First-principles data

cubic CdMg₃Te₄ (P4̄3m), Ni substituting for Mg, an ordered alloy / r2SCAN+rVV10 with HSE06 band edges (remark: this method missed its lab check on levels) / ZPL energy for hole capture by the -1 charge state: 1.84 eV / d_FC (hole capture, initial charge state -1): 0.20 eV / mean phonon energy of the q → q + 1 hole-capture transition with q = -1: 22 meV / lower limit of the Huang-Rhys parameter for hole capture at q = -1: 9.1 / classical energy barrier for hole capture by multiphonon emission at charge -1: 3.36 eV / emission FWHM at 300 K for hole capture in charge state -1: 0.25 eV